dimerized 2×1 (100) surface of Si0.5Ge0.5 with one hydrogen atom chemisorbed on each dimer atom, band of the Hf-N stretch of N bonded to two C and Hf (mixed with the rock of CH3 bonded to C; 2 modes per cell) at the reacting site after the step Si-H* + Hf(NEtMe)4 → Si-Hf(NEtMe)3* + HNEtMe, in-plane cell area of 1.2 nm²; r2SCAN+rVV10 (remark: one random arrangement of the alloy; the product may have lower forms); min. harmonic freq. in the band: 572 cm⁻¹; upper end of the band's harmonic frequency range: 590 cm⁻¹
α-cristobalite SiO2(101) surface with 4.9 single silanol groups per nm², band of the antisymmetric deformation of CH3 bonded to C (2 modes per cell) at the reacting site after the step Hf-O-H* + ZnEt2 → Hf-O-ZnEt* + C2H6 (earlier: HfCl4 binds at O-H and loses Cl as HCl, then H2O replaces the grafted group's Cl with OH, releasing HCl (three times)), in-plane cell area of 1.6 nm²; r2SCAN+rVV10 (remark: such values missed their lab check in r2SCAN+rVV10; the product may have lower forms); min. harmonic freq. in the band: 1487 cm⁻¹; upper end of the band's harmonic frequency range: 1493 cm⁻¹
clean Ru(0001), band of the antisymmetric C-H stretch of CH3 bonded to three Ru (2 modes per cell) at the reacting site after the step SiMe3* → SiMe2* + Me* (earlier: SiMe3(NMe2) dissociates at its bond to NMe2), in-plane cell area of 1.0 nm²; r2SCAN+rVV10 (remark: such values missed their lab check in r2SCAN+rVV10; the product may have lower forms); min. harmonic freq. in the band: 2850 cm⁻¹; upper end of the band's harmonic frequency range: 2866 cm⁻¹
β-Si3N4(0001) surface terminated with 6.0 NH2 and 6.0 NH per nm², band of the scissor of NH2 bonded to Si (4 modes per cell) at the reacting site before the step Ru(chd)(CO)3 → Ru(chd)(CO)2* + CO (chd = 1,3-cyclohexadiene), in-plane cell area of 1.5 nm²; r2SCAN+rVV10 (remark: such values missed their lab check in r2SCAN+rVV10); min. harmonic freq. in the band: 1523 cm⁻¹; upper end of the band's harmonic frequency range: 1534 cm⁻¹; harmonic infrared absorption frequency for surface-normal polarisation: 1534 cm⁻¹; harmonic wavenumber for an electric field parallel to the surface: 1525 cm⁻¹
a-InGaZnO4 terminated by OH at an areal density of 6.9 nm⁻², band of the umbrella of CH3 bonded to Al (2 modes per cell) at the reacting site before the step O-H* + O-AlMe2* → (O)2AlMe* + CH4 (earlier: AlMe3 monomer binds at O-H and loses Me as CH4), in-plane cell area of 1.2 nm²; r2SCAN+rVV10 (remark: such values missed their lab check in r2SCAN+rVV10; one small patch, and a learned potential made the glass; noisy force constants); min. harmonic freq. in the band: 1183 cm⁻¹; upper end of the band's harmonic frequency range: 1202 cm⁻¹; harmonic infrared absorption frequency for surface-normal polarisation: 1202 cm⁻¹; harmonic wavenumber for an electric field parallel to the surface: 1186 cm⁻¹